Simulation summary

compound; symmetry; theory; result
Rh2AuSn4; R-3m; r2SCAN; "Vzz at the Au nucleus -29.6 ×10²¹ V/m²; asymmetry parameter η of the Au EFG tensor 0.00; magnitude of the Au quadrupole coupling constant 391 MHz; highest Au NQR frequency 196 MHz"
HfTi2Pd4Sb4; I-42m; r2SCAN; e⁻ polaron eff. mass 1.8 mₑ